First-principles data

Q: What does r2SCAN on HSE06 geometries give for substitutional platinum next to carbon at an interstitial site (Pt_Si–C_i) in c-silicon (charge +1, spin 1/2, about Cs symmetry, nucleus: Si with 1 C at 1.81 Å, 3 Si at 2.34 to 2.44 Å and 1 Pt at 2.45 Å, 1.81 Å from the atom with the most spin) (remark: the isotropic part lacks core polarization)?
A: The isotropic hyperfine constant a(²⁹Si) is 33.3 MHz and the axial component b of the ²⁹Si hyperfine tensor (A∥ = a + 2b) is -1.54 MHz.